- Ga2Sc2Y3N7 [R-3m], at the lattice parameters of Y3Sc2Al2N7: PBE0 computed smallest direct gap 2.573 eV
- In2ScN3 [P-3m1]: GGA-PBEsol (remark: without LO-TO splitting) maximum zone-center phonon frequency (no LO-TO splitting) 586 cm-1
- AlGaPSb [Pmc21]: HSE computed band gap 0.93 eV
- ZnCd3S3Se [P3m1]: GGA-PBEsol lowest q = 0 optical phonon frequency ν_opt (minus sign if imaginary) 29.50 cm-1
- InLa3Mg2 [P4/mmm]: LDA (remark: doubtful: the average over energy may be far from the value at the Fermi level itself, and can even change the other way) density of electronic states g(E) within roughly 0.2 eV on either side of the Fermi level 1.253 states/eV per atom
- ZrAgGa2 [P4/mmm], -1.5% biaxial strain in the (001) plane: HSE density of electronic states g(E) within roughly 0.2 eV on either side of the Fermi level 0.273 states/eV per atom, average Fermi velocity 7.892 10⁵ m/s, elastic strain energy 4.726 meV/atom, average in-plane stress (σ_xx + σ_yy)/2 (tensile > 0) -3.007 GPa
- MoVGe4 [C2/m]: GGA-PBEsol Debye characteristic temperature from elastic data 528.6 K
- SnAs [P63/mmc]: rMS-RPBEl density of electronic states g(E) within roughly 0.2 eV on either side of the Fermi level 0.218 states/eV per atom, average Fermi velocity 6.592 10⁵ m/s